Calculated properties

Task: estimate the GGA-PBEsol result for SrBi3 intermetallic [#221].
Answer: rigidity modulus 16 GPa and Young's modulus of elasticity 42 GPa

Q: What does r²SCAN give for Y2InSn3 [Cmmm]?
A: The rigidity modulus is 30 GPa and the Young's modulus of elasticity is 77 GPa.

Q: What does r²SCAN give for Ta3Mo2Os intermetallic [#65]?
A: The rigidity modulus is 124 GPa and the Young's modulus of elasticity is 321 GPa.

Task: estimate the r2SCAN+U result for Sr16Cu7FeO28 [P1].
Answer: rigidity modulus 59 GPa and Young's modulus of elasticity 149 GPa

Q: What does r²SCAN give for Nb6NiRh intermetallic [#200]?
A: The rigidity modulus is 87 GPa and the Young's modulus of elasticity is 228 GPa.

Task: estimate the r2SCAN+rVV10 result for Hg3Se2S [Cc].
Answer: rigidity modulus 13 GPa and Young's modulus of elasticity 35 GPa

Task: estimate the r²SCAN result for NaYZn17 intermetallic [#160].
Answer: rigidity modulus 46 GPa and Young's modulus of elasticity 118 GPa

Task: estimate the r2SCAN+rVV10 result for Sc6As2S [#12].
Answer: rigidity modulus 54 GPa and Young's modulus of elasticity 133 GPa